Calculated properties

crystal	space group	case	theory	remark	result
Tl2IBr	P4/mmm	-	DFT (PBE)	-	direction-averaged hole mass mh (harmonic mean) 0.300 m_e
NaI	Fm-3m	-3% uniaxial strain along [111]	DFT (r2SCAN)	-	direction-averaged hole mass mh (harmonic mean) 0.810 m_e; energy relative to the unstrained structure 2.130 meV/atom; stress along the uniaxial loading direction (positive for tension) -0.614 GPa
Ba2SrHf3O9	P-3m1	-	DFT (PBEsol)	doubtful	direction-averaged hole mass mh (harmonic mean) 1.185 m_e
InGaSe2	-	sheet	DFT (PBEsol)	-	direction-averaged hole mass mh (harmonic mean) 3.518 m_e
rutile HfO2	-	-	DFT (LDA)	-	direction-averaged hole mass mh (harmonic mean) 2.198 m_e
ordered YSc0.5In0.5N2	Cccm	-	DFT (PBE)	-	direction-averaged hole mass mh (harmonic mean) 0.406 m_e; energy relative to the ordered I-4m2 structure -4.315 meV/atom
KBe2BO3F2	R32	under uniaxial strain of +1.6% in the [11-20] direction, other dimensions fixed	DFT (PBEsol)	doubtful	direction-averaged hole mass mh (harmonic mean) 2.639 m_e
B3Al5N8	Cm	-	DFT (PBE)	-	direction-averaged hole mass mh (harmonic mean) 0.885 m_e
ordered Hf0.5Zr0.5S2	P2/m	+2% (100) biaxial strain	DFT (PBE)	-	direction-averaged hole mass mh (harmonic mean) 0.671 m_e
CsPbBrCl2	P4/mmm	-2% (100) biaxial strain	DFT (r2SCAN)	-	direction-averaged hole mass mh (harmonic mean) 0.179 m_e; energy relative to the unstrained structure 6.660 meV/atom; average in-plane stress (tensile positive) -1.356 GPa
Ga2YBN4	Pm	-	DFT (PBEsol)	doubtful	direction-averaged hole mass mh (harmonic mean) 3.056 m_e
ordered Ge1.5Si1.5N4	P31c	(0001)-plane biaxial strain: +3%, cell clamped out of plane	GLLB-SC	-	direction-averaged hole mass mh (harmonic mean) 1.421 m_e